Computed values

According to rVV10, selenium substituting for phosphorus in TiVP$_2$Te$_6$ (C2, no. 5) (16.7% Se doping) has a near-Fermi-level density of states (DOS, window half-width ≈ 0.4 eV) of 0.598 states/eV per atom, a degree of spin polarisation around E$_F$ of 23.38 %, a net spin magnetization integrated over the cell of 5.457 Bohr magnetons and a maximum local spin moment of 1.867 Bohr magnetons.

According to DFT (PBEsol), Pb$_2$ZrNbO$_6$ (P4/m, no. 83) has a near-Fermi-level density of states (DOS, window half-width ≈ 0.4 eV) of 0.319 states/eV per atom.

According to DFT (PBE), silicon substituting for gallium in NaLiGaH$_2$ (I4mm, no. 107) (on 1 of 5 sublattice sites) has a near-Fermi-level density of states (DOS, window half-width ≈ 0.4 eV) of 0.113 states/eV per atom.

At the DFT (PBE) level, a neutral arsenic interstitial in Al$_3$As$_3$N$_8$ (Pm, no. 6) (28-atom simulation cell) shows a near-Fermi-level density of states (DOS, window half-width ≈ 0.4 eV) of 0.076 states/eV per atom.

According to PBE+D3(BJ), NbW$_3$Se$_8$ (Pmm2, no. 25) has a near-Fermi-level density of states (DOS, window half-width ≈ 0.4 eV) of 0.267 states/eV per atom.

At the DFT (PBE) level, YNi2B2C (I4/mmm) shows a near-Fermi-level density of states (DOS, window half-width ≈ 0.4 eV) of 0.411 states/eV per atom.

According to DFT (PBE), a neutral Si vacancy (next to 3 Mo, 5 Si and 2 W) in WMoSi4 (Cmmm) (36-atom cell) has a near-Fermi-level density of states (DOS, window half-width ≈ 0.4 eV) of 0.310 states/eV per atom.

According to rev-vdW-DF2, copper(II) oxide (CuO) (P4$_2$/mmc, no. 131) has a near-Fermi-level density of states (DOS, window half-width ≈ 0.4 eV) of 0.583 states/eV per atom.

At the DFT (PBEsol) level, Pt$_2$Si$_3$ (P6$_3$/mmc, no. 194) shows a near-Fermi-level density of states (DOS, window half-width ≈ 0.4 eV) of 0.265 states/eV per atom.

According to DFT-LDA, ZrCo$_6$Si$_5$Ge (P6mm, no. 183) (remark: doubtful: the average over energy may be far from the value at the Fermi level itself, and can even change the other way) has a near-Fermi-level density of states (DOS, window half-width ≈ 0.4 eV) of 0.608 states/eV per atom.

At the rSCAN level, oxygen substituting for nitrogen (next to 6 V) in TaV$_2$N$_3$ (P-6m2, no. 187) (16.7% O doping) shows a near-Fermi-level density of states (DOS, window half-width ≈ 0.4 eV) of 0.252 states/eV per atom.

At the DFT-LDA level, silicon substituting for gallium (next to 1 As and 3 Sb) in CuPt-ordered Ga$_2$AsSb (on 1 of 14 sublattice sites) (remark: doubtful) shows a near-Fermi-level density of states (DOS, window half-width ≈ 0.4 eV) of 0.119 states/eV per atom.

According to r2SCAN meta-GGA, a neutral lanthanum vacancy defect in LaTh$_3$Zn$_2$ (Fmm2, no. 42) (24-atom simulation cell) has a near-Fermi-level density of states (DOS, window half-width ≈ 0.4 eV) of 1.147 states/eV per atom.

At the DFT (PBEsol) level, bcc tantalum metal shows a near-Fermi-level density of states (DOS, window half-width ≈ 0.4 eV) of 1.324 states/eV per atom.

At the DFT-LDA level, indium substituting for silicon (next to 1 Co, 3 Si and 3 V) in VCo$_2$Si$_6$ (P-3m1, no. 164) (on 1 of 24 sublattice sites) shows a near-Fermi-level density of states (DOS, window half-width ≈ 0.4 eV) of 0.482 states/eV per atom.

At the rSCAN level, selenium substituting for phosphorus (next to 1 Ga and 3 In) in In$_2$GaP$_2$Bi (P3m1, no. 156) (-1% biaxial strain in the (0001) plane (indexed on the ordered cell), 25% Se doping) shows a near-Fermi-level density of states (DOS, window half-width ≈ 0.4 eV) of 0.230 states/eV per atom.

At the optB88-vdW level, a neutral niobium vacancy defect in WNbSe$_2$Te$_2$ (P3m1, no. 156) (24-atom simulation cell) shows a near-Fermi-level density of states (DOS, window half-width ≈ 0.4 eV) of 0.296 states/eV per atom.

At the DFT (PBEsol) level, a neutral hydrogen interstitial in NiAl$_2$ (P-3m1, no. 164) (27-atom simulation cell) shows a near-Fermi-level density of states (DOS, window half-width ≈ 0.4 eV) of 0.409 states/eV per atom.

At the DFT-LDA level, Sb substituting for Si (next to 4 Ge, 5 Ni and 1 Pt) in Pt2Ni2GeSi3 (P4mm) (under -2% of biaxial strain in the (001) plane, 1 in 12) shows a near-Fermi-level density of states (DOS, window half-width ≈ 0.4 eV) of 0.349 states/eV per atom.

At the DFT (PBE) level, Hf$_4$AlGa (I422, no. 97) shows a near-Fermi-level density of states (DOS, window half-width ≈ 0.4 eV) of 0.964 states/eV per atom and an excess enthalpy over a mechanical mixture of I4/mcm Hf$_2$Ga and I4/mcm Hf$_2$Al of -3.244 meV per atom.

According to r2SCAN meta-GGA, arsenic substituting for germanium (next to 2 Pb and 2 Si) in PbSi$_2$Ge$_3$ (Imm2, no. 44) (16.7% As doping) has a near-Fermi-level density of states (DOS, window half-width ≈ 0.4 eV) of 0.240 states/eV per atom.

At the DFT (PBE) level, NbSSe (P3m1) (remark: doubtful) shows a near-Fermi-level density of states (DOS, window half-width ≈ 0.4 eV) of 0.702 states/eV per atom.

According to DFT (PBE), a sheet of PdTa2Te3Se3 has a near-Fermi-level density of states (DOS, window half-width ≈ 0.4 eV) of 0.220 states/eV per atom.

According to DFT-LDA, HfZrN$_2$ (P-6m2, no. 187) has a near-Fermi-level density of states (DOS, window half-width ≈ 0.4 eV) of 0.268 states/eV per atom.